First-principles data

Compound & Space group & Method & Colour parameter L* & a* (CIELAB colour) & Colour coordinate b* & C* value in CIELAB color space \\
\hline
Nb$_{3}$V$_{2}$B$_{6}$ & #65 & r²SCAN & 77 & 1 & 3 & 3 \\
LaPt$_{3}$ & #166 & r²SCAN & 81 & 1 & 3 & 3 \\